Within HSE06 ΔSCF on r2SCAN geometries, a defect pair of substitutional fluorine on the sulfur site and substitutional oxygen on the sulfur site in 2H-MoS2 (2H polytype, at the measured lattice, charge -1, atom: Mo with 1 O at 2.06 Å, 1 F at 2.14 Å and 4 S at 2.38 to 2.41 Å, 2.1 Å from the defect) (remark: such values missed their lab check, which had only other elements) is found to have a Mo 3d core-electron binding energy shift (ΔCEBE) relative to the pristine lattice of -0.25 eV.